Calculated properties

Q: What does DFT (r2SCAN) give for Sc6Ir3RuTl2 in I4mm?
A: The density is 10.01 g/cm³, the mean distance to the nearest neighbour is 2.829 Å, the lattice constant a is 4.512 Å, the lattice constant c is 22.10 Å, the mean distance from Ru to its 8 nearest neighbours is 2.765 Å and the mean distance from Ir to its 8 nearest neighbours is 2.785 Å.

Task: estimate the DFT (r2SCAN) result for orthorhombic CuPdRhTi in Pmmm.
Answer: density 9.724 g/cm³, mean distance to the nearest neighbour 2.598 Å, lattice constant a 3.501 Å, lattice constant b 3.841 Å, lattice constant c 4.074 Å and mean distance from the Ti site to its 12 nearest neighbours 2.694 Å

Q: What does DFT (r2SCAN) give for tetragonal Zn$_{4}$SSe$_{2}$Te in P4/mmm?
A: The formation energy is -0.46 eV/atom.

Task: estimate the DD-r²SCANH result for tetragonal GaAgS$_{2}$.
Answer: theoretical band gap 2.61 eV
In the lab, it shows a band gap of 2.63 eV (chalcopyrite, direct).